Simulation summary

reaction Ru(C2H5)Cp(CO)2* + O* → Ru(C2H5)Cp(CO)* + CO2* on Ru(10-11) / r2SCAN+rVV10//rev-vdW-DF2 (remark: this method puts whole depositions too far uphill; a bond is so stretched that an adsorbate may be little more than its pieces) / reaction energy (each species adsorbed separately): -0.07 eV